Simulation summary

| Compound | System | Method | Remark | ΔE for filling V_O with ½Cl2 (q = 0 → +1, EF = E_CBM, negative if favorable) [eV] | ΔE for filling V_O with ½Cl2 (q = +2 → +1, EF = E_CBM, negative if favorable) [eV] |
|---|---|---|---|---|---|
| Cl_O in a-InGaZnO4 (cooling rate 270 K/ps) | at an O site with original bond lengths of 1.89, 1.95 and 2.10 Å (Zn–O) and 2.17 Å (In–O) | r2SCAN meta-GGA | a learned potential made the glass; not checked against measurements; one site in one model; includes a lasting rearrangement of the glass | -2.84 | -3.04 |